First-principles data

| crystal | case | theory | remark | result |
|---|---|---|---|---|
| clean GaP(001)-(2×4) in the mixed-dimer model | reaction Ga(CH3)3(g) → Ga(CH3)2* + CH3* (dissociative adsorption; Ga(CH3)2 goes to the P atom and CH3 to the Ga atom) at the two atoms of one dimer (bare Ga and bare P), 2.36 nm² cell | ωB97M-V//r2SCAN+rVV10 | not checked against measurements | binding energy before reaction (negative if bound) -0.81 eV; reaction energy ΔE, separated reactants → product -1.37 eV |
| bare Cu(111) | reaction aniline → NHPh* + H* (by N-H scission), 0.88 nm² cell | r2SCAN+rVV10 | - | dTS(N–H) of the bond cleaved in the reaction 1.62 Å; lower bound on the magnitude of the imaginary vibrational frequency at the transition state 1073 cm^-1; zero-point correction to the TS energy referenced to the separated reactants -0.26 eV |